Q: What does r2SCAN+D3(BJ) give for Mg1 O6 Sc2 Si1 in R-3, No. 148?
A: The lowest optical phonon at the zone centre (negative if imaginary) is 212.8 cm⁻¹, the mean electronic relative permittivity is 3.977, the long-wavelength refractive index (mean over directions) is 1.994 and the birefringence (extraordinary less ordinary index) is -0.086.

Q: What does MACE-MPA-0 (machine-learned potential) give for rutile SnO2?
A: The lowest optical phonon at the zone centre (negative if imaginary) is 112.3 cm⁻¹.